1. Sn2Ni2LaMg [P-3m1, #164]: DFT-r2SCAN density 6.968 g/cm³, mean distance to the nearest neighbour 2.724 Å, lattice constant a 4.365 Å, lattice constant c 7.483 Å, mean distance from the Sn site to its 4 nearest neighbours 2.611 Å
2. Al2PAs [P4/mmm, #123]: DFT-r2SCAN density 3.881 g/cm³, mean distance to the nearest neighbour 2.573 Å, lattice constant a 3.639 Å, lattice constant c 5.164 Å, mean distance from the Al site to its 6 nearest neighbours 2.576 Å
3. Ga2ZnGeO6 [P-6m2, #187]: DFT-r2SCAN density 5.727 g/cm³, mean distance to the nearest neighbour 1.876 Å, lattice constant a 3.187 Å, lattice constant c 12.31 Å, mean distance from the Ga site to its 6 nearest neighbours 2.089 Å
4. TaMo2S4 [C2/m]: DFT-r2SCAN density 7.132 g/cm³, mean distance to the nearest neighbour 2.423 Å, lattice constant a 13.37 Å, lattice constant b 3.156 Å, lattice constant c 6.022 Å, β of the conventional cell 113.4 °